r²SCAN+rVV10 predicts that 2-atom Au cluster on the Ru(0001) surface (lowest-energy non-flat-lying structure) has a shortest Au-Au distance within the cluster of 2.50 Å, a shortest distance to a surface Ru atom of 2.67 Å, a net Bader charge on the cluster of -0.39 e, a net Hirshfeld spin moment on the cluster of 0.0 μB and an adhesion energy against the free cluster frozen in this shape (positive if bound) of 3.18 eV.
GGA-PBEsol gives a 4-atom Au cluster on bare TiN(111), ending in Ti (lowest flat-lying form) (remark: the slab's magnetism may be an artefact) a shortest Au-Au distance within the cluster of 2.94 Å, a shortest distance to a surface Ti atom of 2.58 Å, a net Bader charge on the cluster of -3.07 e, a net Hirshfeld spin moment on the cluster of 0.0 μB and an adhesion energy against the free cluster frozen in this shape (positive if bound) of 13.76 eV.